Computed values

| Compound | Space group | System | Method | Remark | Result |
|---|---|---|---|---|---|
| Al3Sc | Pm-3m | Sc vacancy | r²SCAN | this method missed its lab check on diffusion in compounds; a lower path may exist | E_mig 3.88 eV; activation energy for diffusion (formation + migration), stoichiometric crystal at 300 °C 5.15 eV |
| cubic CoSi2 | Fm-3m | Mg diffusion by exchange with a vacancy, substitutional on the Si site, paired with V_Si | RPBE on r2SCAN geometries | not checked against measurements; an upper bound; activation energies built on it missed their lab check | migration energy for three-dimensional diffusion 1.66 eV; highest saddle-point energy for solute jumps, relative to the most stable solute–vacancy pair 0.45 eV |
| C54 TiSi2 | Fddd | V_Ti-mediated In_Ti diffusion, path: the lowest for long-range travel along one line | r²SCAN | not checked against measurements | E_mig 4.08 eV |
| NiSi | Pnma | Zn migration by the interstitial mechanism, axes b < a < c | PBEsol on r2SCAN geometries | not checked against measurements | diffusion barrier along [010] 1.38 eV; in-plane migration barrier, (100) plane 1.68 eV; migration energy for three-dimensional diffusion 1.70 eV; formation energy of the highest transition state for Zn migration, referenced to bulk Zn 3.71 eV |
| cubic Al3Zr | Pm-3m | vacancy on the Zr sublattice | RPBE | the same calculation in r2SCAN missed its lab check on diffusion in compounds | E_mig 3.17 eV; activation energy for diffusion (formation + migration), stoichiometric crystal at 300 °C 3.75 eV |
| rutile SnO2 | - | V_Sn-mediated Ti_Sn diffusion, path: the lowest for long-range travel along one line, charge -4 | GGA-PBEsol | not checked against measurements | E_mig 3.03 eV; migration volume ΔVm = ∂Em/∂P -0.2 Å^3; slope of migration energy vs. tensile biaxial strain in the (001) plane -37 meV/%; lower limit over orientations of the slope of hopping barrier versus tensile strain, uniaxial loading along [100] -95 meV/%; max. dE_m/dε over orientations (uniaxial stress ∥ [100], tensile ε > 0) 81 meV/% |
| cubic HfC | Fm-3m | Cu diffusion by exchange with a vacancy, substitutional on the C site, paired with V_C | r²SCAN | not checked against measurements; activation energies built on it missed their lab check | migration energy for three-dimensional diffusion 3.51 eV; highest saddle-point energy for solute jumps, relative to the most stable solute–vacancy pair 1.59 eV |
| Si adatom on ZrSi2(021) (C49 phase, Si-terminated) | - | unreconstructed | GGA-PBEsol | the same calculation in r2SCAN missed its lab check on pure metals' adatoms; a lower path may exist; another, rearranged cut of this plane is lower; this ideal face wouldn't be stable in equilibrium | migration energy perpendicular to [100] 1.44 eV |
| diffusion of the Al vacancy along the metastable form of the Σ5 (310)[001] symmetric tilt grain boundary in θ-CuAl2 | - | - | r²SCAN | not checked against measurements; metastable, as the host can rebuild around the defect | migration energy barrier in the [001] direction 0.62 eV; migration energy barrier in the [1-30] direction 1.00 eV; lowest-direction migration energy relative to bulk 0.07 eV; migration barrier in the easiest direction minus the bulk's, plus the segregation energy -0.87 eV |
| ferroelectric orthorhombic HfO2 | - | V_O-mediated N_O diffusion, path: the lowest for long-range travel along one line, charge +1 | GGA-PBEsol | not checked against measurements | E_mig 1.30 eV |
| tetragonal Ta | P42/mnm | interstitial Si diffusion | optB86b-vdW on r2SCAN geometries | not checked against measurements; activation energies built on it missed their lab check | migration energy for three-dimensional diffusion 1.18 eV |
| diffusion of the Ni self-interstitial along the metastable form of the coincidence interface of Si-terminated NiSi2(111) with N-terminated TiN(111) | - | near-coincidence 7:12 cell, rotated through 10.9°, TiN layer under -2.8% and -2.8% in-plane strain | r²SCAN | this method missed its lab check; an idealized interface; the defect's lowest form includes an antisite, and might come apart; the clean interface may be only metastable | migration energy barrier in the [-101] direction 1.90 eV; migration energy barrier in the [1-21] direction 1.90 eV |
| theta-TaN | P-6m2 | V_Ta-mediated Si_Ta diffusion, path: the lowest for long-range travel within one plane | r²SCAN | not checked against measurements | E_mig 3.77 eV; migration volume ΔVm = ∂Em/∂P 3.9 Å^3; slope of migration energy vs. tensile biaxial strain in the (001) plane -173 meV/%; lower limit over orientations of the slope of hopping barrier versus tensile strain, uniaxial loading along [100] -95 meV/%; max. dE_m/dε over orientations (uniaxial stress ∥ [100], tensile ε > 0) 6 meV/% |
| single silicon adatom on the silicon-terminated (111) face of CsCl-structured RuSi | - | non-reconstructed surface, lowest-γ termination | r²SCAN | this method missed its lab check on pure metals' adatoms; this ideal face wouldn't be stable in equilibrium | energy barrier to migration 0.90 eV |
| trigonal Pt2Al3 | P-3m1 | vacancy on the Pt sublattice | RPBE | the same calculation in r2SCAN missed its lab check on diffusion in compounds | basal-plane migration energy 2.34 eV; activation enthalpy of diffusion perpendicular to c, ΔHf + ΔHm, at stoichiometry and 300 °C 3.74 eV |
| anatase (TiO2) | - | interstitial Mn diffusion, path: the lowest for long-range travel, charge +3 | GGA-PBEsol | not checked against measurements | E_mig 0.83 eV; migration volume ΔVm = ∂Em/∂P 1.6 Å^3 |
| zinc blende SiGe | - | interstitial Sn diffusion, an ordered alloy, path: the lowest for long-range travel, charge 0 | GGA-PBEsol | not checked against measurements | E_mig 1.04 eV |
| 4H-SiC | - | interstitial La diffusion, path: the lowest for long-range travel within one plane, charge +3 | r²SCAN | not checked against measurements | E_mig 2.80 eV; migration volume ΔVm = ∂Em/∂P -2.0 Å^3; slope of migration energy vs. tensile biaxial strain in the (001) plane 25 meV/%; lower limit over orientations of the slope of hopping barrier versus tensile strain, uniaxial loading along [100] -90 meV/%; max. dE_m/dε over orientations (uniaxial stress ∥ [100], tensile ε > 0) 211 meV/% |
| Si adatom on MnP-structured RhSi(101) with mixed Rh–Si termination | - | surface atoms displaced to the lowest-energy structure found in the as-cut cell | GGA-PBEsol | the same calculation in r2SCAN missed its lab check on pure metals' adatoms | activation energy for migration along [010] 0.34 eV; Arrhenius activation energy for diffusion (formation + migration) in direction [010], stoichiometric material at 300 °C 1.35 eV; migration energy in the [010] direction referenced to the lowest metastable state on the path 0.07 eV |
| bcc Nb | - | interstitial N diffusion, path: the lowest for long-range travel | RPBE | an unconfirmed saddle | E_mig 1.32 eV |
| diffusion of the As interstitial or interstitialcy along the Σ19 (331)[1-10] symmetric tilt grain boundary in diamond-cubic Si | - | charge state q = 0 | HSE | not checked against measurements | migration energy barrier in the [1-10] direction 0.73 eV |
| Ir vacancy in the (311) surface of fcc Ir | - | unreconstructed surface, larger 165-site supercell | r²SCAN | this method missed its lab check on pure metals' adatoms | activation energy for migration along [0-11] 1.60 eV; migration energy perpendicular to [0-11] 1.75 eV |
| Ni vacancy on Al-terminated D513 Ni2Al3(10-10) | - | non-reconstructed surface, lowest-γ termination | RPBE | the same calculation in r2SCAN missed its lab check on pure metals' adatoms; its lowest form is Al vacancy plus Al on Ni's site; a lower path may exist | activation energy for migration along [010] 1.88 eV; energy difference ΔE (saddle point minus unreconstructed defect) for the [010] migration path 1.81 eV; migration energy perpendicular to [010] 2.31 eV; height of the saddle point above the unreconstructed defect for motion across [010] 2.24 eV |
| diffusion of the interstitial H along the Σ5 (310)[001] symmetric tilt grain boundary in rock-salt TiN | - | - | RPBE | not checked against measurements | migration energy barrier in the [001] direction 1.18 eV; migration energy barrier in the [1-30] direction 1.43 eV; lowest-direction migration energy relative to bulk 0.99 eV; migration barrier in the easiest direction minus the bulk's, plus the segregation energy -1.33 eV |